Calculated properties

compound, space group, case, theory, mean atomic volume [Å³/atom]
MoIrCu4, F-43m, -, PBEsol, 12.2
YUO4, P4/mmm, (001) plane strained biaxially by +1.6%, r2SCAN, 12.9
Pd4Ni4Si3Ge, I4mm, -, PBEsol, 12.6
Ag3Rh3Ir6Al4, Cm, -, PBEsol, 14.4